Task: estimate the optB88-vdW//r2SCAN+rVV10 result for the reaction C6H15O3Si* → C6H14O3Si + H* at a full inhibitor layer of trimethoxy(propyl)silane (bound by Si(nPr)(OMe)3 → SiC6H15O3* + ½ H2; 1.9 per nm²) on clean Ru(0001) surface (1.57 nm² supercell) (remark: r2SCAN+rVV10 missed its lab check on layers' densities and losses).
Answer: activation energy 0.75 eV, reaction energy before product desorption 0.03 eV, reaction energy after desorption of the gaseous product 1.92 eV and desorption energy E_des of the gas-phase product 1.89 eV

Task: estimate the transition-state theory on rev-vdW-DF2//r2SCAN+rVV10 result for the reaction RuO4 → RuO3* + O* on clean Cu(110) surface (1.08 nm² supercell, gas pressure 10 Pa) (remark: this method missed its lab check on sticking probabilities; the product can fall back, so it assumes a further step that takes 1 s).
Answer: log10 of the site-normalised net rate (s⁻¹) at 150 °C, parallel reactions not considered 3.6, log10 of the site-normalised net rate (s⁻¹) at 250 °C, parallel reactions not considered 3.0, log10 of the site-normalised net rate (s⁻¹) at 350 °C, parallel reactions not considered 2.5 and log10 of the site-normalised net rate (s⁻¹) at 450 °C, parallel reactions not considered 2.2

Task: estimate the transition-state theory on optB88-vdW//r2SCAN+rVV10 result for the reaction [C4H9S]* + AlH3(NMe3) → H* + [C4H9S]AlH2(NMe3) (AlH3(NMe3) = trihydrido(trimethylamine)aluminium) at a full inhibitor layer of butanethiol (bound by BuSH → C4H9S* + ½ H2; 5.6 per nm²) on bare TiN(100) (1.78 nm² cell, gas at 10 Pa) (remark: not checked against measurements; a higher saddle may lie on the way; from a constrained structure, not a true saddle; the reference layer relaxed to a lower form; the top is only an upper limit; the top may be a constrained point on the way into the layer; with estimated vibrations).
Answer: Arrhenius parameter Ea for the rate constant from the adsorbed state at 250 °C 2.04 eV, log10 of the rate constant from the adsorbed state in s⁻¹ at 250 °C -7.2 and log10 of the reactive sticking probability at 250 °C -20.9

Task: estimate the transition-state theory on optB88-vdW//r2SCAN+rVV10 result for diethylzinc adsorbed on a full inhibitor layer of aniline (bound by aniline + OH* → C6H6N* + H2O; 4.5 per nm²), less one molecule per cell, on amorphous Al2O3 with 7.2 OH per nm² (1.11 nm² cell) (remark: not checked against measurements; crowded by its periodic images; one patch of a glass that a learned potential made; the slab has a lower form; with estimated vibrations).
Answer: Arrhenius activation energy for molecular desorption (250 °C) 0.59 eV, log10[k_des,mol (s⁻¹)] at 150 °C 9.9, log10[k_des,mol (s⁻¹)] at 250 °C 11.3 and log10[k_des,mol (s⁻¹)] at 350 °C 12.2

Q: What does r2SCAN+rVV10 give for the reaction C4H9S* → C4H8 + S* + H* at a full inhibitor layer of butanethiol (bound by BuSH → C4H9S* + H*; 0.8 per nm²) on bare amorphous HfO2 (1.19 nm² cell) (remark: this method missed its lab check on layers' densities and losses; one patch of a glass that a learned potential made)?
A: The activation energy is 2.44 eV, the reaction energy before product desorption is 0.74 eV, the reaction energy after desorption of the gaseous product is 1.32 eV and the desorption energy E_des of the gas-phase product is 0.58 eV.

Task: estimate the transition-state theory on r2SCAN+rVV10 result for the reaction Mo(cht)(CO)3 → Mo(cht)(CO)3* (between the inhibitors; Mo(cht)(CO)3 = tricarbonyl(cycloheptatriene)molybdenum) at a full inhibitor layer of 3-hexyne (bound by hexyne → C6H9* + ½ H2; 3.4 per nm²), less one molecule per cell, on clean W(110) surface (1.48 nm² supercell, gas pressure 10 Pa) (remark: not checked against measurements; from a constrained structure, not a true saddle; the top may be a constrained point on the way into the layer; with estimated vibrations).
Answer: log10 of the rate constant of the reverse reaction in s⁻¹ at 250 °C -17.4 and log10 of the reactive sticking probability at 250 °C -2.8

Task: estimate the transition-state theory on optB88-vdW//r2SCAN+rVV10 result for the reaction MoCl5 → MoCl4* + Cl* at a full inhibitor layer of (dimethylamino)trimethylsilane (bound by SiMe3(NMe2) → SiC5H14N* + ½ H2; 1.9 per nm²), less one molecule per cell, on bare cubic TaN(100), distorted (1.54 nm² cell, gas at 10 Pa) (remark: not checked against measurements; its electronic state is in doubt; the ideal slab's distortion is peculiar to this cell; the product can fall back, so it assumes a further step that takes 1 s; with estimated vibrations).
Answer: log10 of the site-normalised net rate (s⁻¹) at 250 °C, parallel reactions not considered 1.3, log10 of the site-normalised net rate (s⁻¹) at 400 °C, parallel reactions not considered 1.0 and log10 of the site-normalised net rate (s⁻¹) at 550 °C, parallel reactions not considered 0.8

Q: What does r2SCAN+rVV10 give for the reaction [C6H6N]* + MoO2Cl2 → Cl* + [C6H6N]MoO2Cl at a full inhibitor layer of aniline (bound by aniline + OH* → C6H6N* + H2O; 3.3 per nm²) on hexagonal-phase La2O3(0001) hydroxylated to 10.0 OH groups/nm² (1.20 nm² supercell) (remark: not checked against measurements; other bonds change too; the slab has a lower form; the surface has many forms, and lower ones may exist)?
A: The reaction energy from the separated reactants to the adsorbed products is -1.66 eV.

Q: What does transition-state theory on optB88-vdW//r2SCAN+rVV10 give for the reaction HfCp(NMe2)3 → Hf(C5H5)(NMe2)2* + NMe2* (HfCp(NMe2)3 = (cyclopentadienyl)tris(dimethylamido)hafnium) on clean Pt(111) surface (1.07 nm² supercell, gas pressure 10 Pa) (remark: r2SCAN+rVV10 missed its lab check on sticking probabilities; crowded by its periodic images; its electronic state is in doubt; other bonds change too; the product can fall back, so it assumes a further step that takes 1 s; the saddle covers only part of the step; the saddle may be that of another motion)?
A: The log10 of the site-normalised net rate (s⁻¹) at 150 °C, parallel reactions not considered is 0.6, the log10 of the site-normalised net rate (s⁻¹) at 250 °C, parallel reactions not considered is 0.7, the log10 of the site-normalised net rate (s⁻¹) at 350 °C, parallel reactions not considered is 0.7 and the log10 of the site-normalised net rate (s⁻¹) at 450 °C, parallel reactions not considered is -0.4.

Q: What does transition-state theory on optB88-vdW//r2SCAN+rVV10 give for the reaction MoOCl4 → MoOCl3* + Cl* (opening one of the surface's Si-Ge bonds) on Si0.5Ge0.5(100) with Si-OH and Ge-H on every dimer, zigzagging between the two sides of the row (1.22 nm² supercell, gas pressure 10 Pa) (remark: r2SCAN+rVV10 missed its lab check on sticking probabilities; a lower path may exist; an electron probably moves on adsorption; one random arrangement of the alloy; the product can fall back, so it assumes a further step that takes 1 s; the saddle covers only part of the step; the saddle may be that of another motion; with estimated vibrations)?
A: The log10 of the site-normalised net rate (s⁻¹) at 150 °C, parallel reactions not considered is -4.5, the log10 of the site-normalised net rate (s⁻¹) at 250 °C, parallel reactions not considered is -2.6, the log10 of the site-normalised net rate (s⁻¹) at 350 °C, parallel reactions not considered is -2.4 and the log10 of the site-normalised net rate (s⁻¹) at 450 °C, parallel reactions not considered is -2.9.

Q: What does transition-state theory on r2SCAN+rVV10 give for the reaction [C4H9S]* + AlCl3 → Cl* + [C4H9S]AlCl2* at a full inhibitor layer of butanethiol (bound by BuSH → C4H9S* + ½ H2; 5.9 per nm²), less one molecule per cell, on clean Mo(110) surface (1.54 nm² supercell, gas pressure 10 Pa) (remark: not checked against measurements; from a constrained structure, not a true saddle; other bonds change too; the rate leaves out the wait in a deeper state, so may be far too fast; the separated products may be too high; the top may be a constrained point on the way into the layer; with estimated vibrations)?
A: The log10 of the site-normalised net rate (s⁻¹) at 150 °C, parallel reactions not considered is -0.5, the log10 of the site-normalised net rate (s⁻¹) at 250 °C, parallel reactions not considered is -0.4 and the log10 of the site-normalised net rate (s⁻¹) at 350 °C, parallel reactions not considered is -0.3.

Q: What does r2SCAN+rVV10 give for the reaction N-H* + Hf(NEtMe)4 → N-Hf(NEtMe)3* + HNEtMe (Hf(NEtMe)4 = tetrakis(ethylmethylamido)hafnium) on a-Si3N4 (F: 4.3 nm⁻², NH: 4.3 nm⁻²) (1.16 nm² supercell) (remark: this method missed its lab check on barriers; crowded by its periodic images; its edge-sharing tetrahedra may be unusually reactive; one patch of a glass that a learned potential made; the slab has a lower form)?
A: The surface reaction barrier starting from the adsorbed state is 0.68 eV and the transition-state energy relative to the separated reactants is -0.63 eV.

Task: estimate the transition-state theory on rev-vdW-DF2//r2SCAN+rVV10 result for H2 adsorbed on a full inhibitor layer of butyltrihydroxysilane (bound by Si(nBu)(OH)3 + H* → SiC4H11O2* + H2O; 2.8 per nm²) on a-SiO2 (4.1 OH/nm²) (1.45 nm² supercell, gas pressure 10 Pa) (remark: r2SCAN+rVV10 missed its lab check on layers' densities and losses; one patch of a glass that a learned potential made; the slab has a lower form).
Answer: log10(θ) at adsorption-desorption equilibrium for the intact molecule, 250 °C, reactions ignored -7.4

Q: What does r2SCAN+rVV10 give for the reaction Mo(NtBu)2(NMe2)* + H2 → MoH(NtBu)2* + HNMe2 on wurtzite CoO(0001) with 5.7 bridging OH per nm² (a model of cobalt's native oxide), carrying the product of O-H* + Mo(NtBu)2(NMe2)2 → O-Mo(NtBu)2(NMe2)* + HNMe2 (1.40 nm² supercell) (remark: the reference surface relaxed to a lower form)?
A: The dTS(H–N) of the bond formed in the reaction is 1.43 Å, the dTS(Mo–H) of the bond formed in the reaction is 1.89 Å, the transition-state distance of the cleaved H-H bond is 0.95 Å, the dTS(Co–N) of the bond cleaved in the reaction is 2.16 Å, the dTS(Mo–N) of the bond cleaved in the reaction is 2.47 Å and the lower limit of the transition-state imaginary frequency is 871 cm⁻¹.

Task: estimate the transition-state theory on HSE06-D3(BJ)//r2SCAN+rVV10 result for the reaction Ru(tmm)(CO)3 → Ru(tmm)(CO)2* + CO (Ru(tmm)(CO)3 = tricarbonyl(trimethylenemethane)ruthenium) on GaN(0001) with three OH and one H2O per four surface Ga atoms (1.05 nm² supercell, gas pressure 10 Pa) (remark: r2SCAN+rVV10 missed its lab check on sticking probabilities; the polar slab has an unscreened field; the slab has a lower form).
Answer: log10 of the site-normalised net rate (s⁻¹) at 150 °C, parallel reactions not considered -14.9, log10 of the site-normalised net rate (s⁻¹) at 250 °C, parallel reactions not considered -12.0, log10 of the site-normalised net rate (s⁻¹) at 350 °C, parallel reactions not considered -10.1 and log10 of the site-normalised net rate (s⁻¹) at 450 °C, parallel reactions not considered -8.6

Task: estimate the HSE06-D3(BJ)//r2SCAN+rVV10 result for the reaction Ru(dmbd)(CO)2* + H2 → Ru(dmbd)(CO)2(H2) (which leaves the surface) on amorphous MoO3 with 4.1 OH per nm² (a model of molybdenum's native oxide), carrying the product of Ru(dmbd)(CO)3 → Ru(dmbd)(CO)2* + CO (1.46 nm² supercell) (remark: not checked against measurements; one patch of a glass that a learned potential made; the precursor's own reaction is doubtful).
Answer: reaction energy between isolated reactants and isolated products 1.12 eV